Calculated properties

With rev-vdW-DF2//r2SCAN+rVV10, we obtain for the removal of one surface atom as SiH3(g) on initially bare Si(111), with adatoms and rest atoms (2×2), after adsorbing 15.6 H per nm² (1.53 nm² cell) (remark: not checked against measurements; a rebuilt layer, which a real surface needn't reach; an upper bound) a removal energy (at the easiest site found, with any ligands taken from the surface) of 2.83 eV.